First-principles data

Rh1 Sb4 Sn1 Zr10 [No. 97]
functional: r²SCAN
formation energy: -0.75 eV per atom

Ca1 S4 Y2 [No. 119]
functional: r2SCAN+rVV10
volume: 24.1 Å³ per atom

Cu2Sn3SiN4 [R-3m]
functional: r2SCAN+rVV10
formation energy: 0.03 eV per atom

Ba3 O15 Os5 [No. 127]
functional: PBEsol
bulk modulus: 202 GPa